{"compound": "Bi3GaS3Te3", "space_group": "Pm, #6", "method": "r²SCAN+rVV10", "mean bond length between the Ga site and its 6 nearest neighbours [Å]": 2.894}
{"compound": "Ga2Sb2Se3Te3", "space_group": "P2/m, #10", "method": "r²SCAN+D3(BJ)", "mean bond length between the Ga site and its 6 nearest neighbours [Å]": 2.874}
{"compound": "GaN4", "space_group": "C2/m, #12", "method": "r2SCAN meta-GGA", "mean bond length between the Ga site and its 6 nearest neighbours [Å]": 2.068}
{"compound": "BiAs2GaSe2Te4", "space_group": "Pm, #6", "method": "r²SCAN+rVV10", "mean bond length between the Ga site and its 6 nearest neighbours [Å]": 2.932}
{"compound": "Sc2GaAlN4", "space_group": "Cm, #8", "method": "GGA-PBEsol", "mean bond length between the Ga site and its 6 nearest neighbours [Å]": 2.168}